S4 Sn1 Ti1, ultrathin sheet, keeping the TiSnSe4 lattice by DFT-PBEsol -> CBM depth below vacuum 6.37 eV
GeBi2Te4, sheet by hybrid DFT (HSE06) -> CBM depth below vacuum 4.21 eV
Cd1 Se2 Sn1, ultrathin sheet, uniaxial strain of +0.75% parallel to the shortest primitive vector by DFT-PBEsol (remark: doubtful) -> CBM depth below vacuum 4.08 eV
Bi1 Ge1 In1 Te4, ultrathin sheet, biaxial strain ε_∥ = +0.5% by DFT-PBE (remark: doubtful) -> CBM depth below vacuum 4.51 eV
GeTe, sheet by DFT-PBE -> CBM depth below vacuum 3.37 eV
GeSe, sheet, on the lattice of GeTe by DFT (LDA) -> CBM depth below vacuum 4.87 eV
Bi2 S3, ultrathin sheet by r2SCAN+rVV10 -> CBM depth below vacuum 5.34 eV
S2 W1, ultrathin sheet, uniaxial strain of -0.5% parallel to the shortest primitive vector by hybrid DFT (HSE06) -> CBM depth below vacuum 3.76 eV
Bi1 Sb3 Te6, ultrathin sheet by DFT-PBE -> CBM depth below vacuum 4.40 eV
Bi2 Te4 Zn1, ultrathin sheet, keeping the MnBi2Te4 lattice by hybrid DFT (HSE06) -> CBM depth below vacuum 4.31 eV
Ga1 In1 S2, ultrathin sheet, uniaxial strain of +0.5% parallel to the shortest primitive vector by DFT-PBE -> CBM depth below vacuum 4.46 eV
Hf1 S2, ultrathin sheet, keeping the TaS2 lattice by DFT-PBE -> CBM depth below vacuum 5.47 eV
Ir1 Nb1 S4, ultrathin sheet by revPBE -> CBM depth below vacuum 4.86 eV
Bi1 S3 Sb1, ultrathin sheet by DFT-PBE (remark: doubtful) -> CBM depth below vacuum 5.23 eV
Ge3 Se4 Sn1, ultrathin sheet, biaxial strain ε_∥ = +1.6% by rSCAN (remark: doubtful: it relaxed to a cell whose proportions differ from the given one's by over 8%) -> CBM depth below vacuum 3.32 eV
PbTe, sheet, on the lattice of SnTe by HSE06@PBE -> CBM depth below vacuum 2.93 eV
B1 Sb1, ultrathin sheet, biaxial strain ε_∥ = +1% by DFT (LDA) -> CBM depth below vacuum 4.43 eV
S1 Se1 W1, ultrathin sheet by DFT-PBEsol -> CBM depth below vacuum 3.69 eV
S1 Se3 W2, ultrathin sheet, biaxial strain ε_∥ = +4.8% by DFT-PBE (remark: doubtful) -> CBM depth below vacuum 4.20 eV
Br2 Cu1 Li1, ultrathin sheet, uniaxially strained in-plane by -1%, normal to a shortest lattice vector by DFT (LDA) (remark: doubtful: the reference from which the result counts may be unsound) -> CBM depth below vacuum 3.20 eV
As2 Se1 Te2, ultrathin sheet by BLYP -> CBM depth below vacuum 3.74 eV
ZnO, sheet by DFT-PBE -> CBM depth below vacuum 3.61 eV
Ga2 S1 Se1, ultrathin sheet, biaxial strain ε_∥ = +1.5% by DFT-PBE (remark: doubtful) -> CBM depth below vacuum 4.11 eV
In1 Se1, ultrathin sheet, biaxial strain ε_∥ = +1% by r2SCAN+D4 -> CBM depth below vacuum 4.35 eV
Br2 Ti1, ultrathin sheet, uniaxial strain of +2.4% parallel to the shortest primitive vector by hybrid DFT (HSE06) -> CBM depth below vacuum 4.21 eV
Bi2 Sn1 Te4, ultrathin sheet by r2SCAN+SOC -> CBM depth below vacuum 4.99 eV
NiCl2, sheet by DFT-PBE -> CBM depth below vacuum 5.47 eV
Ga1 In1 S1 Se1, ultrathin sheet, biaxial strain ε_∥ = -1% by DFT-PBEsol (remark: doubtful) -> CBM depth below vacuum 4.32 eV
Ga1 S1 Se1 Tl1, ultrathin sheet by HSE06@PBE (remark: doubtful) -> CBM depth below vacuum 4.11 eV
In2 S1 Se1, ultrathin sheet by DFT-PBE (remark: doubtful) -> CBM depth below vacuum 4.59 eV
I1 In2 Sb1, ultrathin sheet by RPBE (remark: doubtful) -> CBM depth below vacuum 2.56 eV
Cl3 Ga4 N3, ultrathin sheet, uniaxial strain of +1% parallel to the shortest primitive vector by HSE06@PBE (remark: doubtful) -> CBM depth below vacuum 3.86 eV